Computed values

At the r2SCAN meta-GGA level, InAl3P2SbAs (Cm) shows a mean distance from As to its 4 nearest neighbours of 2.468 Å and a mean distance from Sb to its 4 nearest neighbours of 2.656 Å.
At the DFT (PBEsol) level, the Mg2Cd3S5(100) surface (I-4m2) (4.1 Å film) shows an ionization potential of 6.18 eV.
At the DFT (PBEsol) level, neutral Si on the Zr site (Si_Zr) in ZrRu2Si2 (I4/mmm) (25-atom cell, from the pure elements) shows a formation energy of 3.62 eV.
At the BEEF-vdW level, MgMn2Pd5 (C2/m) shows a density of states within about 0.4 eV of the Fermi level of 0.381 states/eV per atom and a largest spin moment on one atom of 3.864 μB.
At the HSE06 hybrid DFT level, a (10-10) thin film of Mg6La2Ge3 (about 7 Å thick (on the ordered crystal's own axes), with Pb for the outermost Ge) shows a calculated band gap of 0.00 eV.
At the DFT (PBEsol) level, V2O3F3 (P1) shows a largest spin moment on one atom of 0.432 μB.
At the PET-OMAD-S (machine-learned potential) level, the Rb2NaP(10-10) surface (P6_3/mmc) (13.7 Å film) shows a surface energy of 0.39 J/m2.
According to DFT (PBEsol), a P atom occupying a Te lattice site (P_Te) in Ag3GaTe4 (I-42m) (1 in 16) has a density of states within about 0.4 eV of the Fermi level of 0.559 states/eV per atom.